Crystal, Symmetry, System, Functional, Remark, Result
BaO6Br2, C2/c, "neutral Br vacancy, 36-atom cell", vdW-DF-cx, -, computed HOMO-LUMO gap 1.054 eV
(100)-oriented AgPt4 surface, "I4/m, No. 87", 9.4 Å thick, HSE06 hybrid DFT, -, density of states within about 0.2 eV of the Fermi energy 0.839 states/eV per atom
orthorhombic perovskite zinc metagermanate, -, "Co_Ge center, sublattice concentration 1/8", DFT (PBEsol), doubtful, substitutional energy 2.87 eV
(11-20)-oriented Nb3TiC2P2 surface, "P3m1, No. 156", 6.5 Å thick, r2SCAN meta-GGA, -, density of states within about 0.2 eV of the Fermi energy 0.563 states/eV per atom
L12 TiAl3, Pm-3m, "(111) surface, 6.8 Å film", HSE06 hybrid DFT, -, density of states within about 0.2 eV of the Fermi energy 0.262 states/eV per atom
Ti6ZnGa, Pm-3, -, AM05, -, density of states within about 0.4 eV of the Fermi energy 1.172 states/eV per atom
RaAgSF, P4/nmm, "Hg substituting for Ag, 1 in 8", N12, "doubtful: the moment doesn't fit the electron count, so bands are partly filled on this k-mesh", net μ_spin per cell 0.834 μB; maximum local spin moment 0.157 μB
AlMgB4, "P6/mmm, No. 191", "Sn_Al center, sublattice concentration 1/4", HSE06 hybrid DFT, -, density of states within about 0.4 eV of the Fermi energy 0.076 states/eV per atom
Hf2NiCu3Al2, P3m1, "Zr substituting for Hf (14-fold site), 1 in 8", DFT (PBEsol), -, substitutional energy -0.08 eV
PbRu8B9, "R3m, No. 160", dopants far apart, HSE12+SOC, doubtful: it includes the strain energy of another functional's geometry, pair interaction energy (negative = attractive) -0.386 eV
(10-10)-oriented Pt2Co surface, "P-62m, No. 189", 12.6 Å thick, DFT (PBEsol), -, workfunction 5.38 eV
(100)-oriented ScCaSe2 surface, "P4/nmm, No. 129", 7.9 Å thick, r2SCAN+rVV10, -, density of states within about 0.2 eV of the Fermi energy 0.442 states/eV per atom
PtRhRuNb, "Pmmm, No. 47", "v_Ru^× center, 32-atom simulation cell, with respect to the elemental phases", r2SCAN+SOC, doubtful: it includes the strain energy of another functional's geometry, E_f 1.85 eV
Hf2S2SeTe, "P1, No. 1", -, r2SCAN+D3(BJ)-ATM, -, density of states within about 0.4 eV of the Fermi energy 0.139 states/eV per atom
LuScGe2, Pm, -, PET-OMat-S (machine-learned potential), -, K0 85 GPa
(010)-oriented Al5GaLa2 surface, "Amm2, No. 38", 6.6 Å thick, rev-vdW-DF2, doubtful: it includes the strain energy of another functional's geometry, surface energy σ 1.35 J/m2